At the r2SCAN level, Sc5Ir4Al [P4/mmm, #123] shows a computed band gap with SOC of 0.00 eV.
According to r2SCAN+rVV10, Cs4PtP2S8 [P-1] has a ΔE_hull of 0.0 meV/atom, an E_coh of 3.77 eV/atom, a crystal density of 3.85 g/cc and a ΔHf (incl. SOC) of -1.035 eV/atom.